Computed values

model ruthenium native oxide, disordered RuO2 on Ru(0001), OH density 3.8 per nm², reaction Ru(EtCp)2 → C14H17Ru* + H* (by C-H scission; Ru(EtCp)2 = bis(ethylcyclopentadienyl)ruthenium) at a full inhibitor layer of (dimethylamino)trimethylsilane (bound by SiMe3(NMe2) + H* → SiC3H9* + C2H7N; 2.5 per nm²), 1.57 nm² cell, gas at 10 Pa by transition-state theory on r2SCAN+rVV10 (remark: not checked against measurements; from a constrained structure, not a true saddle; one patch of a glass that a learned potential made; with estimated vibrations) => log10 of the first-order pre-exponential factor for reaction of the adsorbed species in s⁻¹ at 250 °C 13.5, log10 of the rate constant from the adsorbed state in s⁻¹ at 250 °C -9.2, log10 of the gross forward rate per site in s⁻¹ at 250 °C, not corrected for the reverse reaction -17.5
amorphous SiO2 surface bearing 4.1 OH groups per nm², HfCl4 adsorbed on a full inhibitor layer of phenylphosphonic acid (bound by PhPO3H2 + OH* → PC6H6O3* + H2O; 3.4 per nm²), 1.45 nm² cell by transition-state theory on HSE06-D3(BJ)//r2SCAN+rVV10 (remark: not checked against measurements; one patch of a glass that a learned potential made; the slab has a lower form; with estimated vibrations) => Arrhenius activation energy of molecular desorption at 250 °C 1.57 eV, log10 of the molecular desorption rate constant in s⁻¹ at 150 °C -0.8, log10 of the molecular desorption rate constant in s⁻¹ at 250 °C 2.8, log10 of the molecular desorption rate constant in s⁻¹ at 350 °C 5.3
bare (110) face of tungsten, reaction SiH3(NiPr2) → SiH2(NiPr2)* + H* (SiH3(NiPr2) = (diisopropylamino)silane) at a full inhibitor layer of butanethiol (bound by BuSH → C4H9S* + ½ H2; 6.1 per nm²), less one molecule per cell,, 1.48 nm² cell by rev-vdW-DF2//r2SCAN+rVV10 (remark: not checked against measurements; the reference layer relaxed to a lower form; the top may be a constrained point on the way into the layer) => TS energy relative to separated reactants 0.81 eV
pristine NiAl(110), reaction [C4H9S]* + MoCl5 → Cl* + [C4H9S]MoCl4 at a full inhibitor layer of butanethiol (bound by BuSH → C4H9S* + ½ H2; 6.5 per nm²), less one molecule per cell,, 0.92 nm² cell, gas at 10 Pa by transition-state theory on optB88-vdW//r2SCAN+rVV10 (remark: not checked against measurements; a lower path may exist; each molecule is taken to wait as the bound ion; from a constrained structure, not a true saddle; the adsorbed precursor is ionized, so this holds only at about one per cell; the reference layer relaxed to a lower form; the top may be a constrained point on the way into the layer; with estimated vibrations) => log10 of net reaction events per site per second at 250 °C, disregarding competing reactions -6.9, log10 of net reaction events per site per second at 400 °C, disregarding competing reactions -4.4, log10 of net reaction events per site per second at 550 °C, disregarding competing reactions -3.7
bare Cu(111), reaction [C4H9S]* + RuCpEt(CO)2 → Et* + [C4H9S]Ru(C5H5)(CO)2 (RuCpEt(CO)2 = dicarbonyl(cyclopentadienyl)(ethyl)ruthenium) at a full inhibitor layer of butanethiol (bound by BuSH → C4H9S* + ½ H2; 6.1 per nm²), less one molecule per cell,, 1.48 nm² cell, gas at 10 Pa by transition-state theory on r2SCAN+rVV10 (remark: not checked against measurements; from a constrained structure, not a true saddle; with estimated vibrations) => log10 of the first-order pre-exponential factor for reaction of the adsorbed species in s⁻¹ at 250 °C 12.2, log10 of the rate constant from the adsorbed state in s⁻¹ at 250 °C -27.6
Al2O3 (amorphous, 7.2 surface F per nm²), bis(ethylcyclopentadienyl)ruthenium adsorbed on a full inhibitor layer of (dimethylamino)trimethylsilane (bound by SiMe3(NMe2) → SiMe3(NMe2)*; 0.9 per nm²), 1.11 nm² cell by rev-vdW-DF2//r2SCAN+rVV10 (remark: not checked against measurements; crowded by its periodic images; one patch of a glass that a learned potential made; the slab has a lower form) => energy change on adsorption of the intact molecule (negative if bound) -0.99 eV
bare Pt(111), tricarbonyl(trimethylenemethane)ruthenium adsorbed on a full inhibitor layer of butylphosphonic acid (bound by BuPO3H2 → PC4H10O3* + ½ H2; 4.8 per nm²), 1.67 nm² cell, gas at 10 Pa by transition-state theory on r2SCAN+rVV10 (remark: not checked against measurements; with estimated vibrations) => log10(equilibrium coverage) of the molecularly adsorbed species at 250 °C, as a fraction of sites and with reactions neglected -10.9
bare TiN(100), reaction Mo(CO)6 → Mo(CO)5* + CO* at a full inhibitor layer of pivalic acid (bound by tBuCOOH → C5H9O2* + ½ H2; 3.9 per nm²), 1.78 nm² cell, gas at 10 Pa by transition-state theory on optB88-vdW//r2SCAN+rVV10 (remark: not checked against measurements; from a constrained structure, not a true saddle; its electronic state is in doubt; the reference layer relaxed to a lower form; with estimated vibrations) => log10 of the rate constant from the adsorbed state in s⁻¹ at 250 °C -46.4
bare TaN(100) (cubic, distorted), reaction Ru(acac)3 → Ru(acac)2* + acac* (Ru(acac)3 = tris(acetylacetonato)ruthenium), 1.54 nm² cell by rev-vdW-DF2//r2SCAN+rVV10 (remark: r2SCAN+rVV10 missed its lab check on barriers; crowded by its periodic images; from a constrained structure, not a true saddle; its electronic state is in doubt; the adsorbed molecule has a nearly broken bond; the ideal slab's distortion is peculiar to this cell) => reaction barrier from the adsorbed state 0.61 eV
amorphous HfO2 surface bearing 6.7 OH groups per nm², reaction acetone → acetone* (bound by its C and its O), 1.19 nm² cell by HSE06-D3(BJ)//r2SCAN+rVV10 (remark: r2SCAN+rVV10 missed its lab check on barriers; one patch of a glass that a learned potential made) => reaction barrier from the adsorbed state 0.54 eV, TS energy relative to separated reactants -0.54 eV
bare (0001) face of ruthenium, bis(cyclopentadienyl)cobalt adsorbed on a full inhibitor layer of bis(dimethylamino)dimethylsilane (bound by SiMe2(NMe2)2 → SiC6H17N2* + ½ H2; 1.9 per nm²), 1.57 nm² cell, gas at 10 Pa by transition-state theory on rev-vdW-DF2//r2SCAN+rVV10 (remark: not checked against measurements; with estimated vibrations) => log10(equilibrium coverage) of the molecularly adsorbed species at 250 °C, as a fraction of sites and with reactions neglected -7.2
Si0.5Ge0.5(100)-(2×1) slab with one H adsorbed on each atom of the surface dimers, reaction Si3H8 → SiH(SiH3)2* + H* (opening one of the surface's Si-Ge bonds), 1.22 nm² cell by optB88-vdW//r2SCAN+rVV10 (remark: not checked against measurements; one random arrangement of the alloy) => reaction energy before product desorption, relative to the separated reactants -0.59 eV